Simulation summary

Mn on Ga's site next to Sn on Ga's site in wurtzite GaN (space group P63mc) (net spin 3 μB at charge +2 and 4 μB at charge +1) was studied in DFT (r2SCAN) (remark: the pair isn't bound at some charges), where its configuration coordinate displacement ΔQ for the +2/+1 transition equals 1.45 amu^½ Å and its largest atom displacement on changing charge state, +2/+1 equals 0.14 angstrom.
Interstitial Pt in zinc-blende GaAs (space group F-43m) (net spin 1 μB at charge +1 and 0 μB at charge 0) was studied in DFT (r2SCAN), where its configuration coordinate displacement ΔQ for the +1/0 transition equals 5.24 amu^½ Å and its largest atom displacement on changing charge state, +1/0 equals 0.27 angstrom.